Calculated properties

According to rev-vdW-DF2, the band of the antisymmetric C-H stretch of CH3 bonded to Si (6 modes per cell) at the reacting site before the step O-SiMe3* + ZnEt2 → O-ZnEt* + SiMe3Et (earlier: SiMe3(NMe2) binds at O-H and loses NMe2 as HNMe2) on (101) surface of α-cristobalite SiO<sub>2</sub> with 4.9 Q³ silanols/nm² (1.6 nm² per periodic cell) (remark: not checked against measurements) has an I<sub>IR</sub> per cell (E ⊥ surface) of 14 km/mol.